First-principles data

Task: estimate the r2SCAN+rVV10 with HSE06 band edges result for monolayer PbI2 on Zn(0001) (remark: this method failed a lab check: a barrier's change between two contacts, against spectra).
Answer: n-type Schottky barrier height -0.117 eV

Task: estimate the r2SCAN+rVV10 with HSE06 band edges result for P63/mmc RhTe(10-10) on Fm-3m PbSe(100) (remark: this method failed a lab check: a barrier's change between two metals on one substrate).
Answer: n-type Schottky barrier height 0.24 eV and p-type Schottky barrier height -0.09 eV

Task: estimate the r2SCAN+rVV10 with HSE06 band edges result for monolayer Bi2Te3 on Nb(100) (remark: the sheet didn't stay whole; this method failed a lab check: a barrier's change between two contacts, against spectra).
Answer: n-type Schottky barrier height -0.599 eV and p-type Schottky barrier height 1.036 eV

Q: What does r2SCAN+rVV10 with HSE06 band edges give for the CaAg (001) (Cmcm)/Bi$_{2}$SiO$_{5}$ (100) (Cmc2$_{1}$) contact (remark: this method failed a lab check: a barrier's change between two metals on one substrate)?
A: The n-type Schottky barrier height is 0.50 eV.

Task: estimate the r2SCAN with HSE06 band edges result for Sc on InGaAs2(001) (remark: this method failed a lab check: a barrier's change between two contacts on one III–V crystal; this method failed a lab check: a barrier's change between two nitrides or other such compounds on Si or Ge).
Answer: n-type Schottky barrier height -0.32 eV and p-type Schottky barrier height 0.84 eV

Q: What does r2SCAN+rVV10 with HSE06 band edges give for Au(001) on LaScO3(010) (orthorhombic perovskite structure)?
A: The n-type Schottky barrier height is 3.72 eV.

Q: What does r2SCAN with hybrid band edges give for amorphous Ti0.9Sc0.1O1.95 on monolayer WSe2 (remark: a learned potential made the glass; this method failed its lab check)?
A: The electron injection barrier is -0.172 eV.

Task: estimate the r2SCAN+rVV10 with HSE06 band edges result for Sb (0001) on a LiTaO$_{3}$ (11$\bar{2}$0) substrate.
Answer: n-type Schottky barrier height 2.21 eV

Q: What does r2SCAN with HSE06 band edges give for Mg2Cu on In2AsP(001) (remark: this method failed its lab check)?
A: The n-type Schottky barrier height is -0.30 eV.

Q: What does r2SCAN with HSE06 band edges give for the Sr/AlGaSb$_{2}$ (001) metal-semiconductor junction (remark: this method failed a lab check: a barrier's change between two contacts on one III–V crystal; this method failed a lab check: a barrier's change between two nitrides or other such compounds on Si or Ge)?
A: The n-type Schottky barrier height is 0.19 eV and the p-type Schottky barrier height is 0.65 eV.

Task: estimate the r2SCAN+rVV10 with HSE06 band edges result for the C (0001) (P6$_{3}$/mmc)/GeO$_{2}$ (10$\bar{1}$0) (P3$_{1}$21) contact (remark: this method failed a lab check: a barrier's change between two metals on one substrate).
Answer: n-type Schottky barrier height 0.37 eV and p-type Schottky barrier height 5.06 eV

Q: What does r2SCAN with HSE06 band edges give for the Dy/InGaP$_{2}$ (110) metal-semiconductor junction (remark: this method failed a lab check: a barrier's change between two contacts on one III–V crystal; this method failed a lab check: a barrier's change between two nitrides or other such compounds on Si or Ge; 4f levels left out)?
A: The n-type Schottky barrier height is 1.10 eV and the p-type Schottky barrier height is 0.64 eV.

Task: estimate the r2SCAN with HSE06 band edges result for the HfGe$_{2}$/InGaAs$_{2}$ (001) metal-semiconductor junction (remark: this method failed a lab check: a barrier's change between two contacts on one III–V crystal; this method failed a lab check: a barrier's change between two nitrides or other such compounds on Si or Ge).
Answer: n-type Schottky barrier height 0.02 eV and p-type Schottky barrier height 0.50 eV

Q: What does r2SCAN+rVV10 with HSE06 band edges give for the 1T-TaS$_{2}$/BiOCl monolayer contact (remark: this method failed a lab check: a barrier's change between two contacts, against spectra)?
A: The n-type Schottky barrier height is 0.528 eV.